## supported Sn_6 cluster on a single layer of MoSe2, unreacted adsorbed state
DFT-PBEsol results
remark: the same calculation in r2SCAN+rVV10 missed its lab check
relative energy of the upright or heaped isomer with respect to the flat-lying isomer: -1.50 eV

## substitutional Nb at the Si site 4.2 Å below the Si-terminated (011) surface of MnP-type RhSi, axis convention b < a < c
RPBE on rescaled rev-vdW-DF2 geometries results
remark: the same calculation in rev-vdW-DF2 missed its lab check on pure metals; a whole plane shifted sideways, so it may depend on the slab's size
substitutional formation energy E_form (Nb supplied by solid niobium, Si removed to solid silicon): 2.14 eV